First-principles data

K3MoI6 (Fm-3m)
functional: HSE06@PBE
largest spin moment on one atom: 2.332 μB